a-InGaZnO4 (low density, 5.24 g/cc), 24 Zn atoms, defect-free, quenched sample 5 | HSE06 on r²SCAN geometries (remark: such values missed their lab check; a learned potential made the glass) | average magnitude of the ⁶⁷Zn quadrupole coupling constant C_Q over all Zn atoms 23.5 MHz | magnitude of the ⁶⁷Zn quadrupole coupling constant C_Q averaged over the 18 atoms with 4 O nearest neighbors 21.5 MHz | magnitude of the ⁶⁷Zn quadrupole coupling constant C_Q averaged over the 4 atoms with 5 O nearest neighbors 17.1 MHz